## rhombohedral CoNiCu2 (R3m)
DFT-r2SCAN results
reflectivity for light of wavelength 450 nm: 61 %
reflectivity for light of wavelength 550 nm: 65 %
reflectivity for light of wavelength 633 nm: 70 %
reflectivity for light of wavelength 650 nm: 70 %

## monoclinic MnMo2Se4S2 (Cc)
r²SCAN+rVV10 results
S 3p PDOS per atom integrated over occupied states: 4.5
VBM-referenced center of mass of the occupied S 3p partial DOS: -3.84 eV

## tetragonal ordered In0.5Ga0.5Sb (I-42d)
r²SCAN+rVV10 results
electron density-of-states effective mass: 0.020 m_0
effective density of states in the conduction band at 300 K: 7.2e+16 per cm³
spacing of the two lowest CBs: 0.88 eV
effective mass of a hole (m*h): 0.31 m_0
m*_DOS,h: 0.84 m_0
effective density of states in the valence band at 300 K: 1.9e+19 per cm³
experimental value: In0.5Ga0.5Sb (alloy, F-43m): hole mass = 0.37 m_e (polycrystal, 1.3e+20 carriers per cm³, 300 K, p-type, infrared reflectivity)

## orthorhombic LiSrBi (Pnma)
r²SCAN+rVV10 shifted to the HSE06 gap results
n∞: 3.15
high-frequency dielectric constant ε∞: 9.94
RI at 589 nm: 4.07
long-wavelength Δn: 0.055
Δn(589 nm): 0.291
direct absorption onset at α = 1 μm⁻¹: 1.50 eV

## monoclinic SrPbGeO5 (C2/c)
DFT-r2SCAN results
mean atomic volume: 14.4 A^3/atom

## tetragonal Sr2MgNi4Sn3 (P-4m2)
DFT-r2SCAN results
Ni 3d PDOS per atom integrated over occupied states: 9.0
DOS-weighted average of E − EF over occupied Ni 3d states: -1.57 eV
Sn 5s PDOS per atom integrated over occupied states: 1.6
DOS-weighted average of E − EF over occupied Sn 5s states: -7.66 eV
Sn 5p PDOS per atom integrated over occupied states: 3.4
DOS-weighted average of E − EF over occupied Sn 5p states: -2.71 eV

## monoclinic PtTiSe4 (P2/m)
r²SCAN+rVV10 shifted to the HSE06 gap results
n∞: 4.56
high-frequency dielectric constant ε∞: 20.7
RI at 589 nm: 3.56
long-wavelength Δn: 1.451
Δn(589 nm): 0.878
direct absorption onset at α = 1 μm⁻¹: 0.77 eV

## orthorhombic YIr2Si4 (Pnma)
DFT-r2SCAN results
interband ε2 at 3 eV: 15
interband ε2 at 5 eV: 11

## hexagonal Ti2AlN (P6_3/mmc)
DFT-r2SCAN results
unscreened Drude plasma energy: 3.94 eV
smallest principal value of unscreened ħω_p: 3.43 eV
lowest-energy plasmon: 15.35 eV
percentage of solar radiation absorbed by an opaque slab: 47 %
visible light transmittance of a 10 nm film: 25 %
hyperbolic bandwidth: 0.00 eV

## orthorhombic Ti2NiPd (Pmm2)
DFT-r2SCAN results
abs(CQ) for Pd: 19.6 MHz
highest ν_NQR(Pd): 5.66 MHz

## hexagonal K2Se2 (potassium diselenide) (P-62m)
DFT-HSE06 results
calculated smallest direct gap: 2.23 eV
calculated Eg (with SOC): 1.55 eV
calculated smallest direct gap including spin–orbit coupling (SOC): 2.12 eV

## monoclinic ordered Cs0.5Li0.5Cl (C2/c)
r²SCAN + spin-orbit coupling results
VB spin splitting: 0.00 meV
valence-band spin-splitting coefficient α: 0.00 eV Å
magnitude of the conduction-band spin splitting: 0.00 meV
conduction band spin splitting parameter αc: 0.00 eV Å

## monoclinic Ni4Ge3As9 (Cm)
DFT-r2SCAN results
density of states at the Fermi energy: 0.26 per eV per atom

## orthorhombic V2CrCo3 (Cmmm)
DFT-r2SCAN results
V 3d PDOS per atom integrated over occupied states: 4.0
DOS-weighted average of E − EF over occupied V 3d states: -2.35 eV
Cr 3d PDOS per atom integrated over occupied states: 5.2
DOS-weighted average of E − EF over occupied Cr 3d states: -2.03 eV
Co 3d PDOS per atom integrated over occupied states: 7.7
DOS-weighted average of E − EF over occupied Co 3d states: -2.79 eV

## hexagonal Hf6BBi2 (P-62m)
DFT-r2SCAN results
calculated band gap: 0.00 eV

## monoclinic TlYBeF6 (P2_1/m)
DFT-HSE06 results
calculated smallest direct gap: 6.86 eV
calculated Eg (with SOC): 6.36 eV
calculated smallest direct gap including spin–orbit coupling (SOC): 6.52 eV

## cubic YScRhCu (F-43m)
DFT-r2SCAN results
Y 4d projected DOS at the Fermi level (states/eV per Y atom): 0.69
Sc 3d projected DOS at the Fermi level (states/eV per Sc atom): 0.67
Rh 4d projected DOS at the Fermi level (states/eV per Rh atom): 0.33
Cu 3d projected DOS at the Fermi level (states/eV per Cu atom): 0.12

## triclinic C32H30N2O8 (P1)
r²SCAN+rVV10 results
mean atoms-in-molecules (AIM) charge on C: 0.21 e
mean atoms-in-molecules (AIM) charge on H: 0.08 e
mean atoms-in-molecules (AIM) charge on O: -1.02 e
mean atoms-in-molecules (AIM) charge on N: -0.49 e

## VSbF2 (C2/m)
r²SCAN+U+rVV10 results
V-site Vzz: 1.51 ×10²¹ V/m²
asymmetry parameter η of the V EFG tensor: 0.04
abs(CQ) for V: 1.90 MHz
highest ν_NQR(V): 0.407 MHz
Sb-site Vzz: -17.6 ×10²¹ V/m²
asymmetry parameter η of the Sb EFG tensor: 0.13

## TeAt (C2/m)
r²SCAN+rVV10 results
energy above the ground-state hull: 0.0 meV per atom
ρ: 6.92 g/cm3
spin-orbit-corrected formation energy per atom: -0.011 eV atom⁻¹

## trigonal yttrium oxyfluoride
DFT-r2SCAN results
hole effective mass in the ab plane: 1.9 m_0

## trigonal LiVTeO6 (P-31c)
DFT-r2SCAN results
Li-site Vzz: 0.025 ×10²¹ V/m²
asymmetry parameter η of the Li EFG tensor: 0.00
abs(CQ) for Li: 0.024 MHz
highest ν_NQR(Li): 0.012 MHz
V-site Vzz: 1.54 ×10²¹ V/m²
asymmetry parameter η of the V EFG tensor: 0.00

## C21H14BrClN2 (P-1)
r²SCAN+rVV10 results
electron effective mass me* at 24° to [101]: 3.4 m_0
electron effective mass me* at 31° to [10−1]: 11 m_0
effective mass of electrons at an angle of 10° to the crystallographic b axis: 22 m_0

## Sc3MgN (Pm)
DFT-r2SCAN results
logarithmic derivative of the magnetic moment with respect to volume: 0.64
bulk modulus under hydrostatic loading: 73.9 GPa

## BaCo2(PO4)2 (P21/c)
r²SCAN+U results
average spin moment ms per Co site including the moments it induces: 3 μB

## orthorhombic Y2Ni2Cu (Immm)
DFT-r2SCAN results
ΔEf: -0.34 eV atom⁻¹

## TlAu(IO3)4 (C2)
DFT-r2SCAN results
mean atomic volume: 16.7 A^3/atom

## BaAg2SnSb2 (P-3m1)
r²SCAN+rVV10 results
CIELAB lightness L*: 81
a* value: 1
CIE b*: 1
colour coordinate C* (CIELAB): 1

## hexagonal KBe4SbO7 (P6_3mc)
r²SCAN + spin-orbit coupling results
VB spin splitting: 0.00 meV
magnitude of the conduction-band spin splitting: 0.00 meV

## hexagonal Pb7Br2F12 (P-6)
DFT-r2SCAN results
electron effective mass in the ab plane: 2.4 m_0
me* along c: 0.88 m_0

## orthorhombic SrCaRh (Pmma)
DFT-r2SCAN results
nearest-neighbour spacing d(Rh–Rh): 2.70 Å
shortest Ca–Rh distance: 3.00 Å
shortest Sr–Rh distance: 3.11 Å

## tetragonal Cs2PuO5 (P4/mmm)
r²SCAN+rVV10 results
VB1–VB2 splitting: 0.00 eV